Simulation summary

PBEsol gives monoclinic GaAl (100) (C2/m) (4.7 Å slab) an average distance from each atom to its closest neighbor of 2.861 Å, a film thickness (nucleus to nucleus) of 2.819 Å and a shortest interatomic distance of 2.861 Å.
LDA predicts that the (110) surface of GeSiO4 (C2221) (10.2 Å film) has an ionization potential (IP) of 8.38 eV.
PBEsol predicts that hexagonal MoWN2 (11-20) (P-6m2) (5.7 Å slab) has a calculated Eg of 0.00 eV.
PET-MAD-S 1.6 (machine-learned potential) gives trigonal Si6Sn3Ge2C (P3) a B0 of 79 GPa.
PBEsol gives monoclinic TiTaO4 (P21/c) (remark: doubtful: it includes the strain energy of another functional's geometry) a formation energy per atom of -2.99 eV/atom.
LDA predicts that trigonal GaAlN2 (P3m1) has a calculated lowest direct bandgap of 2.729 eV.
r²SCAN+D3(BJ) predicts that Va(Ta)^0 in 2Ha-tantalum(IV) selenide (24-atom supercell) has an average outward relaxation of the first-neighbor shell around the defect of 0.034 Å and a maximum host-atom displacement Δr_max of 0.102 Å.
r2SCAN gives B(Si) in trigonal SiGe (P3m1) (substitution level 1/18) (remark: doubtful) a substitutional energy of 0.75 eV.
PBE0@PBE gives Va(O)^0 (next to 1 Ge and 1 Ta) in monoclinic NaGeTaO5 (C2/c) (32-atom supercell) a calculated width of the largest electronic gap close to EF of 4.776 eV and a calculated energy gap between occupied and unoccupied states of 4.776 eV.
PBE predicts that Pb(Ta) in trigonal TaNbC (P3m1) (x_Pb = 25%) has a near-Fermi-level density of states (DOS, window half-width ≈ 0.4 eV) of 0.399 states/eV per atom.
PBE+D4 gives monoclinic CuGaAsCl (010) (Cc) (3.9 Å slab) an ionization potential (IP) of 5.52 eV.
PBEsol predicts that monoclinic PdNi3Ge2Si2 (Pm) has a near-Fermi-level density of states (DOS, window half-width ≈ 0.4 eV) of 0.302 states/eV per atom.
PBE0 gives Sn(Al) in rhombohedral MgScAlO4 (R3m) (ε_biaxial = +0.5%, strain plane (0001) in the ordered-cell basis, doping level 1/4) a calculated width of the largest electronic gap close to EF of 3.409 eV and a calculated energy gap between occupied and unoccupied states of 0.000 eV.
PBE gives hexagonal Li2AgP (0001) (P63/mmc) (3.8 Å slab) an average distance from each atom to its closest neighbor of 2.487 Å, a film thickness (nucleus to nucleus) of 2.462 Å and a shortest interatomic distance of 2.462 Å.
PBE gives Hf3Ti2N5 (C2/m) a B0 of 253 GPa.
PBEsol gives tetragonal Fe2CoNi (P4/mmm) a volume per atom of 11.0 A^3/atom.
PET-OMat-S (machine-learned potential) gives orthorhombic MoSi2C3 (Imm2) a B0 of 198 GPa.
PBE gives a neutral Se-on-Te antisite (next to 1 Cd and 3 Hg) in CdHg2SeTe2 (P3m1) (24-atom cell, from the pure elements) a ΔEf of -0.13 eV.
RPBE predicts that monoclinic TaNb3N4 (C2) has a formation energy per atom of -0.97 eV/atom.
PBE gives a thin film exposing the (110) face of LiSi2N3 (thickness t ≈ 9 Å (ordered-cell indices), Na substitution at the outermost Li sites) a calculated Eg of 3.06 eV.
PBEsol gives the (110) surface of CoNiCu2 (Pmmm) (4.1 Å film) an electron work function of 5.02 eV.
PBE predicts that monoclinic GeSi4 (100) (C2/m) (5.6 Å layer with hydrogen surface passivation) has a calculated Eg of 1.83 eV. In the lab, Si0.8Ge0.2 (alloy, amorphous) shows an optical gap of 1.62 eV (film, hydrogenated (a-Si1-xGex:H), glow discharge).
LAK gives MgCdZn6O8 (Cm) (remark: doubtful: it includes the strain energy of another functional's geometry) a formation energy per atom of -1.86 eV/atom.
PBEsol gives rhombohedral CdSnSeTe (11-20) (R3m) (8.5 Å slab) an average distance from each atom to its closest neighbor of 2.720 Å, a film thickness (nucleus to nucleus) of 7.291 Å and a shortest interatomic distance of 2.663 Å.